[PBE0@PBE] AuI (gold monoiodide), atomically thin sheet: electron affinity = 2.26 eV
[HSE06] HfSnS2Se2, atomically thin sheet, +3% uniaxial strain in its plane, at right angles to a shortest lattice vector, other dimensions held (remark: doubtful): electron affinity = 6.01 eV
[r2SCAN] ordered GaTe0.25Se0.25S0.5, atomically thin sheet (remark: doubtful): electron affinity = 3.97 eV
[revPBE+D3(BJ)] Sb2S3, sheet: electron affinity = 4.27 eV
[PBEsol] ScSbSe2Te, atomically thin sheet (remark: doubtful): electron affinity = 3.84 eV
[optB88-vdW] VReS4, sheet, +1.5% uniaxial strain along a shortest lattice vector: electron affinity = 4.66 eV
[HSE06] ZrSnS4, atomically thin sheet: electron affinity = 6.14 eV
[r2SCAN] ZrSSe, sheet (remark: doubtful): electron affinity = 5.08 eV